First-principles data

Task: estimate the PBE result for ordered PtGe0.25Si0.75 (Pm).
Answer: shortest Pt–neighbor distance in the first coordination shell 2.418 Å and longest Pt–neighbour distance in the first coordination sphere 3.034 Å

Task: estimate the PBEsol result for Pt5Pd3Si8 (Pm).
Answer: shortest Pt–neighbor distance in the first coordination shell 2.417 Å and longest Pt–neighbour distance in the first coordination sphere 2.912 Å

Task: estimate the PBEsol result for CoPt2NiSi4 (Pm).
Answer: shortest Pt–neighbor distance in the first coordination shell 2.367 Å and longest Pt–neighbour distance in the first coordination sphere 2.805 Å

Task: estimate the PBE+D3(BJ) result for ZrPt3Se8 (P2/m).
Answer: shortest Pt–neighbor distance in the first coordination shell 2.507 Å and longest Pt–neighbour distance in the first coordination sphere 2.596 Å